First-principles data

HSE06 hybrid DFT gives the point defect V_Zn in Zn2TeS [Cm, No. 8] (Wyckoff site 2a, x = 0.23, y = 0, z = 0.75) a (1-/2-) level relative to the valence band maximum of 0.63 eV and a (1-/2-) level's depth below the conduction band minimum of 1.47 eV. r2SCAN with HSE06 band edges gives the point defect I_Se in FeSe2 [Pa-3, No. 205] a (1+/0) level relative to the valence band maximum of 1.57 eV and a donor ionization energy (1+/0) of 0.01 eV.